Calculated properties

When N on O's site next to N on O's site in Si2N2O (Cmc21) (charge -1, spin 1/2, about Cs symmetry, nucleus: Si with 4 N at 1.70 to 1.73 Å, 1.7 Å from the atom with the most spin, mean of 2 alike) is calculated with r2SCAN on HSE06 geometries (remark: this charge is never the stable one; the isotropic part lacks core polarization), the Fermi-contact hyperfine coupling a for silicon-29 is 33.7 MHz and the anisotropic ²⁹Si hyperfine constant b (A∥ = a + 2b) is -0.66 MHz.
We ran DFT (r2SCAN) on an O atom (bonded to 1 Ga and 2 Zn; 3.38 Å from the defect) at interstitial H (charge -1; as H on metal; nearest metals Zn at 1.7 Å, Zn at 1.7 Å, Zn at 2.6 Å, Ga at 2.7 Å and Zn at 2.7 Å) in a-Ga-Zn-O (cation ratio Ga:Zn = 1:2) (remark: not checked against measurements; a learned potential made the glass; usually not the lowest form at this charge; without the cell's charged background, about 0.2 eV higher per unit of positive charge; with the core hole its sign may differ) and found that its initial-state ΔBE(O 1s) vs. the O mean in the defect-free film is -0.16 eV and its initial-state ΔBE(O 1s) vs. the same atom without the defect is 0.17 eV.